Calculated properties

1. CN [Pnnm], +1.6% biaxial strain in the (010) plane: r2SCAN longest center-to-vertex distance in the N coordination polyhedron 1.489 angstrom, out-of-plane strain ε⊥ for the (010) orientation -0.836 %
2. AlGaN2 [Cm], +1.5% uniaxial strain along [100]: r2SCAN longest center-to-vertex distance in the N coordination polyhedron 1.962 angstrom, average lateral strain -0.358 %
3. Ga2In2N3As [Pmm2], +3.6% biaxial strain in the (010) plane: r2SCAN longest center-to-vertex distance in the N coordination polyhedron 2.209 angstrom, out-of-plane strain ε⊥ for the (010) orientation -2.506 %